the transition state of the gas-phase protolysis Cu(iPr-amd) + HN(CH3)2 → Cu(N(CH3)2) + HiPr-amd, singlet path; HiPr-amd: N,N'-diisopropylacetamidine, iPr-amd: N,N'-diisopropylacetamidinate by ωB97X-D3(BJ) => H-N distance (forming bond) 1.26 Å, H-N Mayer bond order (forming bond) 0.51
bond cleavage in CH₃OH* to yield CH₂OH* and H* on Rh(111) with an acetylacetonate adlayer of 1.3 ligands nm⁻², 1.57 nm² cell, acac: acetylacetonate by optB88-vdW//rev-vdW-DF2 (remark: the same calculation in rev-vdW-DF2 missed its lab check on clean surfaces' barriers; any barrier to entering the layer is left out) => energy of the transition state relative to the gas-phase reactant -0.15 eV
hydroxylated (101) face of α-cristobalite SiO₂ with 4.9 OH nm⁻² present as single silanols, band of the bend of OH bonded to Si (mixed with the Si-O stretch of OH bonded to Si; the higher in wavenumber of 2 such; one mode per cell) at the reacting site after the step La-O-H* + HfCl4 → La-O-HfCl3* + HCl (earlier: LaCp3 binds at O-H and loses Cp as CpH, then H2O replaces the grafted group's Cp with OH, releasing CpH (twice)), 1.6 nm² cell by r2SCAN+rVV10 (remark: such values missed their lab check in r2SCAN+rVV10; the product may have lower forms) => harmonic wavenumber 968 cm-1
CHCCCHCHO* → CHCCCHCO* + H* on Ir(100) by r2SCAN+rVV10//rev-vdW-DF2 (remark: not checked against measurements) => reaction energy (each species adsorbed separately) -0.33 eV
GaF₃(011̄2) surface at its five-coordinated site, reaction Ga* + N2H4(g) → Ga(N2H4)* at a top Ga atom (originally bonded to 5 F), 2.01 nm² cell by rev-vdW-DF2//r2SCAN+rVV10 (remark: not checked against measurements) => reaction energy of the ligand's uptake -2.38 eV
a-InGaZnO (In:Ga:Zn = 5:1:3), Zn atom (bonded to 4 O at 1.96 to 2.05 Å), defect-free, quenched sample 6 by HSE06 on r2SCAN geometries (remark: such values missed their lab check; a learned potential made the glass) => quadrupole coupling C_Q of ⁶⁷Zn -21.3 MHz
TiO₂ glass, one triplet O2 molecule, at one cell's bottleneck, in a ring of 5 Ti and 5 O atoms, centred 1.63 Å from the nearest atom of the undisturbed glass, closest contact O to O 2.26 Å by r2SCAN on r2SCAN+rVV10 geometries (remark: not checked against measurements; a learned potential made the glass; bonds of the glass change; the search can miss sites where the gas takes an electron or reacts) => barrier to permeation (highest point of the easiest path through the glass, relative to the free gas) 2.87 eV, barrier to diffusion (highest point of the easiest path through the glass, relative to the lowest site) 2.50 eV
amorphous ternary oxide containing indium and gallium in a mole ratio of 1 to 2, O atom (neighbours Ga at 1.86 Å (which has 4 O), Ga at 1.89 Å (5 O), In at 2.10 Å (5 O); 2.72 Å from the defect) at an O vacancy (charge 0; the missing O was bonded to 2 Ga; nearest metals Ga at 1.6 Å, Ga at 1.7 Å, Ga at 2.6 Å, In at 3.3 Å and In at 3.5 Å), 1 eV broadening, energy scale calibrated to ZnO's measured peak by r2SCAN with a full core hole (remark: such values missed their lab check; a learned potential made the glass) => onset of the O K-edge absorption (where the cross-section reaches 0.25 Mb) 532.44 eV, centroid of the O K-edge absorption (over 528 to 548 eV) 538.92 eV, peak energy of the O K-edge absorption (1st of 3 peaks) 534.3 eV, peak energy of the O K-edge absorption (2nd of 3 peaks) 538.8 eV, peak energy of the O K-edge absorption (3rd of 3 peaks) 546.5 eV
zinc-blende GaSb (space group F-43m), interstitial Mg, charge +2, no free-carrier scattering, 1e20 defects/cm³ by r2SCAN + T-matrix and Boltzmann transport (remark: this method missed its lab check on dopants that give free carriers; the defect's scattering is probably a little low) => lattice thermal conductivity at 200 K 43.1 W/(m K), lattice thermal conductivity at 400 K 21.3 W/(m K), lattice thermal conductivity at 600 K 13.6 W/(m K)
GaN, Au at the Ga position, charge -1, spin 1/2, about C3v symmetry, nucleus: Ga with 4 N at 1.92 to 1.96 Å, 3.21 Å from the atom with the most spin, mean of 3 alike by r2SCAN on HSE06 geometries (remark: the isotropic part lacks core polarization; in a test radical the isotropic part was over 25% off the all-electron value) => isotropic ⁶⁹Ga hyperfine coupling a -49.3 MHz, axial ⁶⁹Ga hyperfine coupling b (A∥ = a + 2b) 1.12 MHz
hydroxylated m-HfO₂ (1̄11) bearing 2.3 on-top OH/nm² and 2.3 bridge-bonded OH/nm², one impact of a neutral 25 eV Ar atom, incident along the normal, on a line that passes 0.89 Å from O 1.8 Å below the top and 1.97 Å from O 1.3 Å below the top, slab at 0 K by r2SCAN molecular dynamics (remark: the total energy wasn't well conserved; one trajectory, not a mean) => greatest recoil energy of any of the slab's O atoms 6.76 eV, greatest recoil energy of any of the slab's Hf atoms 3.32 eV, greatest recoil energy of any of the slab's H atoms 0.60 eV
wurtzite-structure ZnO with 25% of its cation sites occupied by Cd, (0001) film at -1% biaxial strain, one quasi-random Zn36Cd12O48 cell, lowest unconstrained path found for polarization reversal in 48 formula units by LDA (remark: not checked against measurements) => switching barrier 65.2 meV per formula unit
rhombohedral BaTiO₃, Li in an interstitial position by r2SCAN (remark: this charge state isn't settled) => distance from the Li atom to its nearest neighbour, O (charge 0) 1.92 Å
interfacial diffusion of B at the Ru(0001)/TiN(111) coincidence interface with Ti-terminated TiN, matched at 16:13 surface cells, rotated by 13.9°, TiN strained by 0.3% and 0.3% by r2SCAN (remark: this method missed its lab check; an idealized interface) => activation energy including any defect formation (along [2-1-10]) 2.05 eV, activation energy including any defect formation (along [01-10]) 2.05 eV, activation energy in the easiest direction minus the bulk's 0.30 eV, activation energy in the easiest direction minus the bulk's, plus the segregation energy -0.81 eV
amorphous In-Ga-Zn oxide (In:Ga:Zn = 5:1:6), O atom (bonded to 1 In and 3 Zn; 3.11 Å from the defect) at an O vacancy (charge +2; the missing O was bonded to 2 In and 2 Zn; nearest metals In at 2.2 Å, Zn at 2.5 Å, Zn at 2.5 Å, Zn at 2.9 Å and Zn at 3.2 Å) by r2SCAN (remark: such values missed their lab check; a learned potential made the glass; includes a lasting rearrangement of the glass; the sign means little, as η is near 1) => quadrupole coupling C_Q of ¹⁷O 1.79 MHz, field-gradient asymmetry η 0.96
interstitial H near the SiO₂/GaN(11̄00) interface, 0.1 Å into the amorphous SiO2 from interface 1, bonded to 1 O at charge +1, bonded to 1 Si at charge -1, Fermi level at the VBM of GaN, against H2 molecules by HSE06 (remark: one site in one model; its depth differs with its charge; not checked against measurements) => formation energy (charge +1) -2.66 eV
monoclinic ZrO₂ (space group P2₁/c), Ni at the Zr position, net spin 1 μB at charge +1 and 2 μB at charge 0 by r2SCAN (remark: the same atoms are lower as another defect; the spin is unsure; the host itself traps this carrier about as well; this method missed its lab check) => transition level above valence band (+1/0) 0.60 eV, transition level below conduction band (+1/0) 3.56 eV
a-Si₂N₂O carrying 1.7 NH₂, 3.4 OH and 3.4 NH groups per square nanometre, C atom (bonded to 3 H and C; one of 2 alike) of intact adsorbed acetone, coverage 0.85 per nm² by r2SCAN on r2SCAN+rVV10 geometries (remark: one small patch, and a learned potential made the glass; the surface is metastable, as it has a lower form) => Bader charge of C (ground state) -0.02 e, Bader charge of C (with the core hole, counting its charge) -1.11 e, adsorbate's gain of Bader electrons with the core hole (which overstates the charge transfer) 0.19, range of the initial-state C 1s shifts over the like atoms (highest less lowest) 0.27 eV
crystalline CoO (space group Fm-3m), etch reaction CoO(s) + 2 HCl(g) + CO(g) → CoCl2(CO)(g) + H2O(g) by r2SCAN+rVV10 (remark: another spin state is close in energy) => overall reaction energy per atom removed -0.03 eV
one S atom on free-standing monolayer h-BN with a Stone–Wales defect, the relaxed defect's two sides differ, and one is called the upper by r2SCAN+rVV10 (remark: r2SCAN+rVV10 missed the one such barrier measured; bonds of the sheet break open; new bonds form within the sheet; leaves out a step that changes one of the sheet's bonds; the atom heals the defect; only between two bound sites, not for getting free) => barrier to pass through the sheet from where it lands (from above) 1.71 eV, barrier to pass through the sheet from where it lands (from below) 1.71 eV
SiH₂I adsorbed on Si-terminated IrSi(011) (axes b < a < c) precovered with 5.1 F per nm², 1.57 nm² cell by optB88-vdW//rev-vdW-DF2 (remark: the same calculation in rev-vdW-DF2 missed its lab check on clean surfaces; a bond is so stretched that an adsorbate may be little more than its pieces; an adsorbed state may be short-lived) => formation energy (against SiH4(g), HI(g) and H2(g)) -2.68 eV
Ga₂O₃ in the amorphous phase, O atom (bonded to 3 Ga; 2.71 Å from the defect) at interstitial H (charge -1; as a hydroxyl; nearest metals Ga at 2.5 Å, Ga at 2.6 Å, Ga at 2.9 Å, Ga at 3.2 Å and Ga at 3.2 Å) by r2SCAN (remark: such values missed their lab check; a learned potential made the glass; it may ionize in a larger cell; metals trap two of the electrons) => quadrupole coupling C_Q of ¹⁷O 5.57 MHz, field-gradient asymmetry η 0.66
WC (space group P6̄m2), free-standing (0001) nanofilm (thickness 1.28 nm), 9 atomic layers, both faces W-terminated, with 6.8 Cl atoms/nm² adsorbed in an ordered layer on the top face, 300 K, current along [11-20] by PBEsol + non-self-consistent spin-orbit coupling on rescaled r2SCAN geometries (remark: not checked against measurements; the adsorbed atoms are so close that they probably repel and overlap) => ballistic conductance per width 6.24 G₀/nm, ballistic conductance per cross-sectional area 0.380 ×10¹⁵ S/m², ratio to the bulk's ballistic conductance per area 1.27, ratio to the bulk's conductivity (at the same constant relaxation time) 1.05, ratio to the clean film's ballistic conductance (along the same crystal direction) 0.887
reaction of Si(OH)₃-OH with the H₂PO₄⁻ ion in water that breaks the Si-O bond, 3 further explicit waters, etchant at 1 mol/L, associative path by ωB97M-V/C-PCM//B3LYP-D4 (remark: this method missed its lab check) => Gibbs energy of the third transition state relative to the separated reactants (Si-O breaks, 25 °C) 48.2 kJ/mol
Ruddlesden-Popper Sr4Ti3O10 with 1 La for Sr and 1 Na for Sr in 2 formula units, lowest arrangement found, stress-free, space group P1 by r2SCAN+rVV10 (remark: not checked against measurements; the Ruddlesden-Popper cell can't hold tilts that may lower it) => calculated band gap 2.39 eV
Pca2₁ HfO₂ with 3.12% Be on cation sites, compensated by vacancies on 1.56% of O sites, (001) film at 0% biaxial strain, one quasi-random Hf31BeO63 cell, uniform polarization reversal with oxygen crossing the cation planes, through Pbcm by HSE06 on r2SCAN+rVV10 geometries (remark: not checked against measurements) => switching barrier 204.0 meV per formula unit
alpha-Al₂O₃ (space group R3̄c), Ta at the Al position, net spin 3 μB at charge -1 and 2 μB at charge -2 by r2SCAN (remark: such values missed their lab check) => relaxation energy (charge -1, from the geometry of charge -2) 2.36 eV
NH₃* → NH₂* + H* on θ-CuAl₂(101) (Al/Cu-terminated) by RPBE//rev-vdW-DF2 (remark: not checked against measurements) => reaction energy (each species adsorbed separately) -0.24 eV
O₂ as a molecular interstitial in an amorphous oxide with cation composition In:Zn = 1:1, at a site beside a void where it rests at charge 0 as a triplet O2 molecule, with O bonded to In at 2.58 Å, and O bonded to Zn at 2.19 Å by HSE06 (remark: a learned potential made the glass; not checked against measurements, and a related check on crystals missed; one site in one model; includes a lasting rearrangement of the glass) => transition level below conduction band (-1/-2) 0.03 eV
bare amorphous InGaZnO₄ substrate, Hf atom (in C4H12HfN2; bonded to 2 N, and to 3 O of the surface) of the adsorbed product of the step Hf(NMe2)3* → Hf(NMe2)2* + NMe2* (earlier: Hf(NMe2)4 dissociates at its bond to NMe2), coverage 0.86 per nm² by r2SCAN ΔSCF on r2SCAN+rVV10 geometries (remark: its lab check passed, but had no case like this; one small patch, and a learned potential made the glass; its calibration, in a metal, may not carry over; the product may have lower forms; less sure for a transition metal in a compound) => core-level Hf 4f7/2 binding energy (from the vacuum level of the adsorbate-free surface, calibrated to one measured line) 21.22 eV
bare Ru(0001), band of the bend of CH bonded to two C and Ru (mixed with the C-C stretch of CH bonded to two C and Ru; bend of CH bonded to two C and two Ru; the 3rd highest in wavenumber of 6 such; 2 modes per cell) at the reacting site before the step C5H5* → C5H4* + H* (earlier: Cp is adsorbed alone), 1.0 nm² cell by r2SCAN+rVV10 (remark: such values missed their lab check in r2SCAN+rVV10) => harmonic wavenumber of the band's lowest mode 1039 cm-1, harmonic wavenumber of the band's highest mode 1053 cm-1
amorphous ternary oxide containing indium and gallium in a mole ratio of 2 to 1, O atom (bonded to 3 In and 1 Ga at 2.00 to 2.29 Å), defect-free, quenched sample 7 by HSE06 on r2SCAN geometries (remark: such values missed their lab check; a learned potential made the glass; the sign means little, as η is near 1) => quadrupole coupling C_Q of ¹⁷O -2.11 MHz